Compound & Case & Theory & Remark & Result \\
\hline
an O vacancy near the interface of amorphous HfO2 on amorphous In3GaZn2O8 & 2.0 Å into the amorphous HfO2 from interface 1 & HISS & one site in one model; one charge is only metastable; a lower structure may be missing; the same calculation in HSE06 missed its lab check & +2/0 CTL referenced to the VBM of amorphous In3GaZn2O8 4.24 eV \\
hydrogen interstitial close to the amorphous Al2O3/amorphous In3GaZn2O8 interface & 3.2 Å from interface 1 in a-Al2O3, bonded to 1 O for q = +1 and to 2 Al + 1 Zn for q = -1 & HSE06 & one site in one model; one charge is only metastable; its depth differs with its charge; this method missed its lab check & +1/-1 CTL referenced to the VBM of amorphous In3GaZn2O8 3.86 eV; depth of the (+1/-1) defect level below the conduction band edge of amorphous In3GaZn2O8 -1.60 eV; +1/-1 CTL referenced to the VBM of amorphous Al2O3 3.85 eV; depth of the (+1/-1) defect level below the conduction band edge of amorphous Al2O3 1.59 eV \\